Task: estimate the rVV10 result for a v_V[0] center in PdV₂S₂Se₄ (space group C2/m, no. 12) (27-atom simulation cell).
Answer: mean outward displacement of first-shell atoms from the defect site 0.069 Å and maximum atomic displacement in the host lattice 0.826 Å

Q: What does r2SCAN give for a Cu_Al[0] center in TaCuAl₂ intermetallic (space group P4/mmm, no. 123) (32-atom simulation cell)?
A: The mean outward displacement of first-shell atoms from the defect site is -0.028 Å and the maximum atomic displacement in the host lattice is 0.094 Å.

Q: What does r2SCAN give for a V_Zn[0] center (next to 4 Te) in CdZn₃S₂Te₂ (space group P3m1, no. 156) (32-atom simulation cell)?
A: The mean outward displacement of first-shell atoms from the defect site is -0.174 Å and the maximum atomic displacement in the host lattice is 0.200 Å.

Task: estimate the r2SCAN result for a V_Rh[0] center in NbRhCo₂ intermetallic (space group P4/mmm, no. 123) (32-atom simulation cell).
Answer: mean outward displacement of first-shell atoms from the defect site -0.041 Å and maximum atomic displacement in the host lattice 0.099 Å

Q: What does HSE06 give for a V_Se[0] center (next to 1 Ga and 1 In) in indium gallium selenide InGaSe₃ (space group Cc, no. 9) (30-atom simulation cell)?
A: The mean outward displacement of first-shell atoms from the defect site is -0.414 Å and the maximum atomic displacement in the host lattice is 0.630 Å.

Q: What does HSE06 give for an In_Al[0] center (site 1 of 2) in scandium indium aluminum nitride Sc₂InAl₂N₅ (space group Imm2, no. 44) (50-atom simulation cell)?
A: The mean outward displacement of first-shell atoms from the defect site is 0.124 Å and the maximum atomic displacement in the host lattice is 0.139 Å.

Q: What does r2SCAN give for a V_Al[0] center (site 3 of 8) in TiMo₂Al₈ intermetallic (space group Cm, no. 8) (33-atom simulation cell)?
A: The mean outward displacement of first-shell atoms from the defect site is -0.019 Å and the maximum atomic displacement in the host lattice is 0.130 Å.

Q: What does r2SCAN give for a Ga_Ru[0] center in TaRuCoGa intermetallic (space group F-43m, no. 216) (32-atom simulation cell)?
A: The mean outward displacement of first-shell atoms from the defect site is 0.032 Å and the maximum atomic displacement in the host lattice is 0.033 Å.

Q: What does r2SCAN give for a V_Ba[0] center in barium magnesium oxide BaMgO₂ (space group P3₁21, no. 152) (36-atom simulation cell)?
A: The mean outward displacement of first-shell atoms from the defect site is 0.308 Å and the maximum atomic displacement in the host lattice is 0.341 Å.

Q: What does r2SCAN give for a Sc_In[0] center (site 1 of 2) in scandium indium aluminum nitride ScIn₂AlN₄ (space group P3m1, no. 156) (32-atom simulation cell)?
A: The mean outward displacement of first-shell atoms from the defect site is -0.050 Å and the maximum atomic displacement in the host lattice is 0.053 Å.

Task: estimate the r2SCAN result for a V_La[0] center (6-fold site) in La₅Ga₂Sn intermetallic (space group I4/mcm, no. 140) (32-atom simulation cell).
Answer: mean outward displacement of first-shell atoms from the defect site 0.015 Å and maximum atomic displacement in the host lattice 0.658 Å

Task: estimate the r2SCAN result for a V_H[0] center (6-fold site) in Rb₅H₃Cl₂ (space group C2/m, no. 12) (30-atom simulation cell).
Answer: mean outward displacement of first-shell atoms from the defect site 0.108 Å and maximum atomic displacement in the host lattice 0.112 Å

Task: estimate the r2SCAN result for a neutral K vacancy in CsK2Au3Sb2 (space group R-3m) (32-atom cell).
Answer: mean outward displacement of first-shell atoms from the defect site -0.036 Å and maximum atomic displacement in the host lattice 1.670 Å

Q: What does r²SCAN+D3(BJ) give for a V_Se[0] center in Bi₄SeS₂ (space group R-3m, no. 166) (28-atom simulation cell)?
A: The mean outward displacement of first-shell atoms from the defect site is -0.112 Å and the maximum atomic displacement in the host lattice is 0.193 Å.

Q: What does r2SCAN give for an In_Sb[0] center in double perovskite Sr₂InSbO₆ (40-atom simulation cell)?
A: The mean outward displacement of first-shell atoms from the defect site is 0.112 Å and the maximum atomic displacement in the host lattice is 0.119 Å.

Q: What does r2SCAN give for a Ti_Al[0] center in titanium aluminum nitride TiAlN (space group I-4m2, no. 119) (30-atom simulation cell)?
A: The mean outward displacement of first-shell atoms from the defect site is 0.074 Å and the maximum atomic displacement in the host lattice is 0.161 Å.